DFT results

When the (0001) surface of HoPtIn (P-62m) (outermost layer Pt2In3, subsurface Ho3Pt and, on the other side, outermost layer Ho3Pt, subsurface Pt2In3) is calculated with r2SCAN, the average surface energy is 1.40 J/m^2 and the tensile surface stress averaged over both faces and all in-plane directions is 1.1 N/m. We ran r2SCAN on the (001) surface of Sr2Zn4Ga3Sn (P-4m2) (ending in half a plane of Zn over Sr and, on the other side, ending in half a plane of Zn over GaSn) and found that its average surface energy is 1.04 J/m^2 and its tensile surface stress averaged over both faces and all in-plane directions is 0.2 N/m.